Calculated properties

At the HSE06 on r²SCAN geometries level, a Zn atom (bonded to 3 O; 2.72 Å from the defect) at interstitial H (charge +1; as a hydroxyl; nearest metals Ga at 2.3 Å, Zn at 2.5 Å, Zn at 2.7 Å, In at 2.8 Å and In at 3.5 Å) in a-InGaZnO₄ model prepared by cooling at 270 K/ps (remark: such values missed their lab check; a learned potential made the glass; includes a lasting rearrangement of the glass) shows a ⁶⁷Zn C_Q of 49.5 MHz.
At the HSE06 on r²SCAN geometries level, a Zn atom (bonded to 4 O; 2.70 Å from the defect) at interstitial H (charge -1; as H on metal; nearest metals Zn at 1.7 Å, In at 1.8 Å, Zn at 2.7 Å, Zn at 2.8 Å and Zn at 2.8 Å) in amorphous ternary oxide containing indium and zinc in a mole ratio of 1 to 1 (remark: such values missed their lab check; a learned potential made the glass; usually not the lowest form at this charge) shows a ⁶⁷Zn C_Q of 24.2 MHz.
According to HSE06 on r²SCAN geometries, a Zn atom (bonded to 5 O; 3.84 Å from the defect) at an O vacancy (charge 0; the missing O was bonded to 1 In and 3 Zn; nearest metals Zn at 1.8 Å, Zn at 1.8 Å, Zn at 1.8 Å, In at 2.2 Å and Zn at 3.1 Å) in amorphous ternary oxide containing indium and zinc in a mole ratio of 1 to 3 (remark: such values missed their lab check; a learned potential made the glass; includes a lasting rearrangement of the glass) has a ⁶⁷Zn C_Q of 19.8 MHz.
According to LAK on r²SCAN geometries, a Zn atom (bonded to 4 O; 3.86 Å from the defect) at an O vacancy holding one H (charge -1; as H on metal; the missing O was bonded to 2 Ga and 1 Zn; nearest metals Ga at 1.8 Å, Zn at 2.0 Å, Ga at 2.4 Å, Zn at 2.5 Å and Zn at 3.1 Å) in amorphous In-Ga-Zn-O (In:Ga:Zn = 1:3:6) (remark: such values missed their lab check; a learned potential made the glass; it may ionize in a larger cell; metals trap two of the electrons, and in HSE06 such forms are almost never as stable as charge +1) has a ⁶⁷Zn C_Q of 28.0 MHz.
At the LAK on r²SCAN geometries level, a Zn atom (bonded to 4 O and 1 H; to 5 O without the defect; 1.77 Å from the defect) at interstitial H (charge -1; as H on metal; nearest metals Zn at 1.7 Å, Zn at 1.8 Å, In at 2.6 Å, In at 2.9 Å and Ga at 3.0 Å) in amorphous In-Ga-Zn-O (In:Ga:Zn = 5:1:6) (remark: such values missed their lab check; a learned potential made the glass; usually not the lowest form at this charge) shows a ⁶⁷Zn C_Q of 13.5 MHz.
According to r2SCAN meta-GGA, a Zn atom (bonded to 4 O; to 5 O without the defect; 3.77 Å from the defect) at interstitial H (charge +1; as a hydroxyl; nearest metals Zn at 2.3 Å, In at 2.3 Å, Zn at 2.4 Å, Ga at 2.7 Å and Zn at 3.0 Å) in amorphous In-Ga-Zn-O (In:Ga:Zn = 2:1:3) (remark: such values missed their lab check; a learned potential made the glass) has a ⁶⁷Zn C_Q of -22.7 MHz and an asymmetry η_Q of the quadrupole coupling tensor of 0.85.
According to LAK on r²SCAN geometries, a Zn atom (bonded to 4 O; 3.54 Å from the defect) at interstitial H (charge -1; as H on metal; nearest metals Ga at 1.5 Å, Zn at 2.2 Å, Zn at 2.3 Å, Zn at 2.9 Å and Zn at 3.4 Å) in amorphous ternary oxide containing gallium and zinc in a mole ratio of 1 to 2 (remark: such values missed their lab check; a learned potential made the glass; usually not the lowest form at this charge) has a ⁶⁷Zn C_Q of 22.6 MHz.
At the LAK on r²SCAN geometries level, a Zn atom (neighbours O at 1.95, 1.98 and 2.07 Å; H at 1.58 Å; nearest metal Zn at 2.81 Å; 1.58 Å from the defect) at an O vacancy holding one H (charge -1; as H on metal; the missing O was bonded to 1 In and 2 Zn; nearest metals Zn at 1.6 Å, Zn at 1.9 Å, In at 2.0 Å, Zn at 3.0 Å and Zn at 3.1 Å) in amorphous In-Ga-Zn-O (In:Ga:Zn = 1:1:2) (remark: such values missed their lab check; a learned potential made the glass; it may ionize in a larger cell; metals trap two of the electrons, and in HSE06 such forms are almost never as stable as charge +1) shows a ⁶⁷Zn C_Q of -24.6 MHz and an asymmetry η_Q of the quadrupole coupling tensor of 0.62.